Computed values

## PtMn$_2$Te(001) surface in I4/mmm, no. 139
r²SCAN+rVV10 results
electron work function: 5.0 eV

## Sr4Nb5O15 in C2/m, (100) surface
r²SCAN results
electron work function: 2.9 eV